| Formula | Symmetry | Case | Functional | Adsorption energy of N by BEEF-vdW [eV] |
|---|---|---|---|---|
| Th4GeSb3 | P2/c | (10-1) surface | BEEF-vdW, on RPBE's structures | -1.22 |
| Th4Si3S(100) surface | I4/mmm | - | BEEF-vdW, on RPBE's structures | -1.37 |